At the DFT-LDA level, Ta$_4$Mo$_2$C$_3$ (P3m1) shows a DOS near E$_F$ (about ±0.2 eV) of 0.363 states/eV per atom.
According to r2SCAN meta-GGA, Zr2WC2 (P4/mbm) has a theoretical density of 9.980 g/cm³, a mean NN distance of 2.313 Å, a unit cell dimension a of 6.221 Å, a c lattice constant of 3.356 Å and a mean bond length between the C site and its 9 nearest neighbours of 2.499 Å.
At the r2SCAN meta-GGA level, ZrFe$_4$Al$_8$ (I4/mmm) (at p = 5 GPa) shows a net spin moment of 0.5 μB per atom.
According to HSE06 hybrid DFT, ordered Sr$_{0.5}$Ca$_{0.5}$NbO$_3$ (Pmn2$_1$) (uniaxial strain ∥ [010]: +2.25%) has a DOS near E$_F$ (about ±0.4 eV) of 0.232 states/eV per atom.